DFT results

At the rev-vdW-DF2 level, cyclo-C(CH₂CH₃)CH₂CH₂CH₂CH adsorbed on Rh(111) shows a shortest bond from adsorbate C to surface Rh of 2.18 Å and a longest C-C bond length within the adsorbate of 1.53 Å.